Within DFT-r2SCAN, YScTa2O8 (space group P2) (remark: doubtful) is found to have an electron effective mass m* of 1.87 m_e.
Si2As3PO14 (space group P1) (under biaxial strain of +2% in the (001) plane, other dimensions fixed) was studied in DFT-PBEsol, where its electron effective mass m* equals 0.46 m_e.
Within r²SCAN+D3(BJ), ordered Ga0.4Al0.6As (space group I-4m2) (under biaxial strain of -0.8% in the (001) plane) (remark: doubtful) is found to have an electron effective mass m* of 0.34 m_e.
Within DFT-PBE, AlTiTaO6 (space group P42nm) is found to have an electron effective mass m* of 1.37 m_e.
Within PBE+D3+SOC, trigonal elemental selenium (+2% [11-20] uniaxial strain, lateral dimensions fixed) (remark: doubtful: it relaxed to a cell whose proportions differ from the given one's by over 8%) is found to have an electron effective mass m* of 0.08 m_e.
ordered Mg0.5Cd0.5S (space group R-3m) (under biaxial strain of +1.5% in the (0001) plane) was studied in TASK, where its electron effective mass m* equals 0.35 m_e.
Within DFT-PBEsol, ordered MgS0.5Se0.25Te0.25 (space group P3m1) is found to have an electron effective mass m* of 0.23 m_e.
GeZn3O4 (space group P3m1) was studied in DFT (LDA), where its electron effective mass m* equals 0.25 m_e.
ordered Ga0.8Al0.2N (space group I-4m2) (under biaxial strain of -0.75% in the (100) plane) was studied in DFT-PBE, where its electron effective mass m* equals 0.19 m_e.
Within GLLB-SC, Ge4S2SeTe (space group Pm) (remark: doubtful) is found to have an electron effective mass m* of 0.38 m_e.
ordered Mg0.5Hg0.5S (space group P-4m2) was studied in DFT-PBEsol, where its electron effective mass m* equals 0.15 m_e.
A freestanding sheet of BiSbSe3 was studied in DFT-PBEsol, where its electron effective mass m* equals 0.11 m_e.
GeSiO4 (space group Ima2) (at 3 GPa) was studied in revTPSS, where its electron effective mass m* equals 0.52 m_e.
cesium monosilicide (CsSi) (space group I41/acd) (under biaxial strain of +2.25% in the (100) plane, other dimensions fixed) was studied in DFT-PBE, where its electron effective mass m* equals 0.51 m_e.
Within DFT-PBE, ordered ZnSe0.5Te0.5 (space group P3m1) is found to have an electron effective mass m* of 0.08 m_e.
lithium tellurite (Li2TeO3) (space group Cc) was studied in DFT-PBE, where its electron effective mass m* equals 0.96 m_e.